Task: estimate the r²SCAN result for the point defect Sr_Zr in m-ZrO2 (total magnetic moment 0 μB for q = 0 and 1 μB for q = -1, metastable configuration at q = 0) (remark: one charge is never the lowest (negative U)).
Answer: mass-weighted atomic displacement between the relaxed 0 and -1 charge states 3.96 amu^½ Å and ΔR_max between charge states 0 and -1 0.45 Å

Q: What does DD-RSH-CAM give for the point defect Ir_Cd in wurtzite CdSe (space group P63mc) (remark: spin-orbit coupling matters here, and is left out; less sure for a partly filled d or f shell)?
A: The (+1/0) charge transition level above the VBM is 0.72 eV and the (+1/0) charge transition level below the CBM is 1.39 eV.